Calculated properties

When P-3m1 Pt2Al3(01-12) with one adsorbed Cl atom per cell (simulation cell covering 151 Å² of surface) is calculated with r2SCAN (remark: not checked against measurements), the fraction of reflected electrons that keep their in-plane wavevector is 0.95 and the fraction of electrons reflected into another band is 0.44.
When an O atom (bonded to 3 In and 1 Zn; 2.45 Å from the defect) at an O vacancy (charge 0; the missing O was bonded to 2 In and 2 Zn; nearest metals In at 2.0 Å, In at 2.2 Å, Zn at 2.6 Å, Zn at 3.1 Å and In at 3.7 Å) in non-crystalline In–Ga–Zn oxide with [In]:[Ga]:[Zn] = 2:1:2 is calculated with LAK on r2SCAN geometries (remark: such values missed their lab check; a learned potential made the glass; it may ionize in a larger cell), the quadrupole coupling C_Q of ¹⁷O is 1.56 MHz.
We ran HSE06 on a copper-for-titanium substitution (Cu(Ti)) in rutile TiO2 (charge 0, spin 3/2, about C1 symmetry, nucleus: O with 3 Ti at 1.93 to 2.03 Å, 4.58 Å from the atom with the most spin, mean of 2 alike) (remark: a lower, rearranged state exists) and found that its isotropic ¹⁷O hyperfine coupling a is -1.32 MHz, its axial ¹⁷O hyperfine coupling b (A∥ = a + 2b) is -1.38 MHz, its quadrupole coupling eQVzz/h of ¹⁷O is 1.70 MHz, its field-gradient asymmetry η is 0.73, its net spin on the atom (in its Voronoi cell) is 0.021 electrons and its net s spin on the atom (in its PAW sphere) is 0.001 electrons.
When MoCl5 adsorption on clean Ia-3 Y2O3(111) (intact molecule, surface coverage 0.52 nm^-2) is calculated with rev-vdW-DF2//r2SCAN+rVV10 (remark: not checked against measurements; at best metastable, as a reacted form is lower in r2SCAN+rVV10), the adsorption energy (negative if bound) is -3.80 eV.
We ran PBE0-D3(BJ)//ωB97X-D3(BJ) on the gas-phase dissociation iPrCp → C5H4 (SMILES [C]1C=CC=C1) + iPr (parent molecule: isopropylcyclopentadienyl radical) (remark: not checked against measurements) and found that its bond dissociation energy at 0 K is 4.21 eV.
When the gas-phase ligand exchange WH2Cp2 + SiH2Cl2 → WHCp2Cl + SiH3Cl is calculated with PW6B95-D3(BJ)//ωB97X-D3(BJ) (remark: not checked against measurements), the reaction enthalpy at 298 K is 24.2 kJ/mol.
We ran ωB97M-V/SMD//B3LYP-D4 with no outer waters on the monoanion [AuCl3(OH)]⁻ in water solution (square planar, spin multiplicity 1) and found that its intrinsic atomic orbital charge on Au is 1.19 e, its mean intrinsic atomic orbital charge per Cl ligand is -0.55 e, its intrinsic atomic orbital charge on the hydroxide ligand is -0.55 e and its intrinsic atomic orbital charge on the most positive H is 0.386 e.
We ran PBE0-D3(BJ)//ωB97X-D3(BJ) on the gas-phase dissociative ionization e⁻ + Mg(iPr)Cl → MgCl + iPr⁺ + 2 e⁻ (remark: not checked against measurements) and found that its thermochemical threshold energy at 0 K is 9.36 eV.
When the reaction O-[C8H11O2Si]* + Ru(EtCp)2 → O-Ru(EtCp)* + [C8H11O2Si]EtCp (Ru(EtCp)2 = bis(ethylcyclopentadienyl)ruthenium) at a full inhibitor layer of trimethoxy(phenyl)silane (bound by SiPh(OMe)3 + H* → SiC8H11O2* + CH4O; 2.1 per nm²) on OH-terminated amorphous SiO2 (4.1 OH nm⁻²) (slab cell with a surface area of 1.45 nm²) is calculated with optB88-vdW//r2SCAN+rVV10 (remark: not checked against measurements; a higher saddle may lie on the way; from a constrained structure, not a true saddle; one patch of a glass that a learned potential made; the slab has a lower form), the transition-state energy (relative to the separated reactants) is 2.79 eV and the activation barrier (from the adsorbed state) is 3.76 eV.
When S substituting for Al at the Σ9 (221)[1-10] symmetric tilt grain boundary in CsCl-type NiAl (one solute atom per 0.74 nm²) is calculated with r2SCAN (remark: not checked against measurements), the segregation energy from a substitutional site in bulk NiAl (negative if bound) (most stable site) is -1.67 eV.
We ran transition-state theory on r2SCAN+rVV10 on the reaction HfCp(NMe2)3 → Hf(C5H5)(NMe2)2* + NMe2* (HfCp(NMe2)3 = (cyclopentadienyl)tris(dimethylamido)hafnium) at a full inhibitor layer of trimethoxy(propyl)silane (bound by Si(nPr)(OMe)3 → SiC6H15O3* + ½ H2; 1.9 per nm²) on pristine Ru(0001) (1.57 nm² surface unit cell, gas-phase pressure of 10 Pa) (remark: not checked against measurements; the inhibitors move aside, over an unknown barrier; with estimated vibrations) and found that its log10 of the prefactor of the reaction from the adsorbed state in s⁻¹ (250 °C) is 8.4 and its log10 of the rate constant of the reaction from the adsorbed state in s⁻¹ (250 °C) is -17.1.
We ran r2SCAN+rVV10 on a C atom (bonded to 3 H and C; one of 4 alike) of intact adsorbed SiH3(NiPr2) on bare Si(100) slab with p(2×2) dimer buckling (adsorbed at a surface density of 0.85 × 10¹⁴ per cm²) (remark: at best metastable, as a reacted form is lower) and found that its bond length C-H is 1.09 Å, its bond length C-C is 1.53 Å and its height above the adsorbate-free surface's top heavy atom is 2.7 Å.
We ran transition-state theory on rev-vdW-DF2//r2SCAN+rVV10 on the reaction Ru(dmbd)(CO)3 → Ru(CO)3* + dmbd* (Ru(dmbd)(CO)3 = tricarbonyl(2,3-dimethylbutadiene)ruthenium) at a full inhibitor layer of 3-hexyne (bound by hexyne → C6H9* + ½ H2; 2.7 per nm²), less one molecule per cell, on pristine Cu(111) (1.48 nm² surface unit cell, gas-phase pressure of 10 Pa) (remark: not checked against measurements; a by-product's leaving isn't counted; an unconfirmed saddle; the inhibitors move aside, over an unknown barrier; the product can fall back, so it assumes a further step that takes 1 s; with estimated vibrations) and found that its log10 of the net rate per site in s⁻¹, ignoring competing reactions (150 °C) is -12.9, its log10 of the net rate per site in s⁻¹, ignoring competing reactions (250 °C) is -11.1 and its log10 of the net rate per site in s⁻¹, ignoring competing reactions (350 °C) is -10.3.
We ran PBEsol on the Ir-Ir contact between fcc (001) faces with interfacial O at 6.8 at/nm² (bottom layer named first, in-plane close-packed directions parallel) (remark: the same calculation in r2SCAN missed its lab check; an idealized interface) and found that its work of separation (at the weakest cut) is 3.90 J/m².
When the reaction O-H* + MoCl5 → O-MoCl4* + HCl at a full inhibitor layer of butylphosphonic acid (bound by BuPO3H2 + OH* → PC4H10O3* + H2O; 1.4 per nm²) on amorphous WO3, OH coverage 4.1 nm⁻² (native WOx model) (slab cell with a surface area of 1.46 nm²) is calculated with r2SCAN+rVV10 (remark: not checked against measurements; one patch of a glass that a learned potential made; the separated products may be too high), the reaction energy (from the separated reactants to the separated products) is 0.66 eV.
When polar orthorhombic (Pca21) Hf0.5Zr0.5O2 with Al on 6.25% of the cation sites and compensating vacancies on 1.56% of the O sites ((111) film at -1% biaxial strain, one quasi-random Hf15Zr15Al2O63 cell) is calculated with PBEsol (remark: not checked against measurements), the lattice constant a is 5.209 Å, the lattice constant b is 5.008 Å and the lattice constant c is 5.022 Å.
When the gas-phase ion-pair formation e⁻ + Ir(cod) → Ir⁻ + cod⁺ + e⁻ (cod: 1,5-cyclooctadiene) is calculated with B2GP-PLYP-D3(BJ)//ωB97X-D3(BJ) (remark: not checked against measurements), the thermochemical threshold energy at 0 K is 10.54 eV.
When Sc at the coincidence interface of Al(111) with Ti-terminated TiN(111) (one solute atom per 0.90 nm², matched at 13:12 surface cells, rotated by 16.1°, TiN strained by -1.7% and -1.7%) is calculated with r2SCAN (remark: not checked against measurements; an idealized interface, with no sites tried inside the TiN; the fracture surfaces are metastable; the conductor would break within itself first), the free-surface segregation energy from a substitutional site in bulk Al (negative if bound) (solute on the Al fracture surface) is -0.79 eV.
We ran ωB97M-V/C-PCM//B3LYP-D4 on the aqueous cleavage of the Si-N bond of Si(NH2)3-NHSiH3 (a cluster model of silicon nitride) by water (helped by NH4⁺) (associative attack at 1 molar etchant, with 3 more water molecules included explicitly) (remark: this method missed its lab check; in ωB97M-V/SMD it lies below a neighboring minimum, so is no barrier from that side) and found that its Gibbs energy of the third transition state relative to the separated reactants (H transfer, 25 °C) is -7.2 kJ/mol.
We ran PBEsol on vacancy-compensated Ba-doped Pca2₁ HfO2, Ba on 3.12% of cation sites and vacancies on 1.56% of O sites (-2% biaxially strained (111) film, disorder represented by a single Hf31BaO63 SQS, concerted polarization flip along the tetragonal pathway) (remark: not checked against measurements; the tetragonal structure is no minimum here, so the path may pass by others) and found that its switching barrier is 76.1 meV per formula unit, its energy of the reversed state relative to the start, with the dopants left in place is 65.4 meV per formula unit and its spontaneous polarization (half the charge switched along c) is 53.0 μC/cm².
When the Ni adatom on Al/Ni-terminated D513 Ni2Al3(01-11) (bulk-terminated, minimum-surface-energy termination) is calculated with RPBE (remark: the same calculation in r2SCAN missed its lab check on pure metals' adatoms; a lower form of the defect may exist; this ideal face wouldn't be stable in equilibrium), the migration barrier (along [100]) is 1.00 eV, the activation energy of diffusion, formation plus migration (along [100], stoichiometric crystal at 300 °C) is 2.12 eV, the migration barrier (across [100]) is 1.61 eV and the activation energy of diffusion, formation plus migration (across [100], stoichiometric crystal at 300 °C) is 2.73 eV.
We ran HSE06 on H_i defect in amorphous In-Ga-Zn oxide, cation ratio In:Ga:Zn = 2:3:1 (average for 3 sites where 1 In and 2 Ga surround the hydroxyl oxygen, Fermi energy at the conduction band edge, chemical potential set by ½H2) (remark: a learned potential made the glass; not checked against measurements) and found that its formation energy (charge +1) is -0.61 eV.
We ran LDA on Si-substituted HfO2 (monoclinic, P21/c) with a Si cation fraction of 6.25% (in-plane lattice fixed to the polar phase's (001) plane at +1% biaxial strain, most stable orientation of this phase, one Hf30Si2O64 special quasirandom structure) (remark: not checked against measurements; the polar phase is strongly distorted) and found that its energy relative to the polar Pca21 film is -46.6 meV per formula unit.
We ran r2SCAN-D4/SMD//B3LYP-D4 with no outer waters and a literature proton hydration energy on the dissociation of C2H4N4 into H⁺ and C2H3N4⁻ in aqueous solution (ligand, in any protonation state: 3-amino-1,2,4-triazole) (remark: the same calculation in ωB97M-V/SMD missed its lab check; the method's mean absolute error on like measurements is 3.4 log units) and found that its pKa at 25 °C is 16.8.